First-principles data

HSEsol gives Ti2Ag3 (space group I4/mmm) a magnetic moment per atom of 0.5 μB per atom.